Simulation summary

compound, symmetry, system, method, remark, result
cubic La2O3, Ia-3, "Pr on La's site, site 24d at 0.28 0 0.25", HSE06, 4f levels left out, E(1-/0) - E_VBM 4.77 eV; E_CBM - E(1-/0) 0.17 eV
BaLa2O4, #227, vanadium at the La position, HSE06, further charges may be stable, E(1+/2+) - E_VBM 2.35 eV; E_CBM - E(1+/2+) 2.48 eV; E(0/1+) - E_VBM 3.24 eV; E_CBM - E(0/1+) 1.60 eV; E(1-/0) - E_VBM 3.96 eV; E_CBM - E(1-/0) 0.88 eV